{"compound": "[Sb(H3SiO4)(OH)2(H2O)] (solvent: water)", "system": "seesaw, singlet, ligand bound by 1 O, protonated at O ×3; ligand, in any protonation state: silicate", "method": "B3LYP-D4/C-PCM with no outer waters", "bond length from Sb to the ligand's O [Å]": 2.042, "bond length from Sb to hydroxide [Å]": 2.035, "bond length from Sb to water [Å]": 2.637}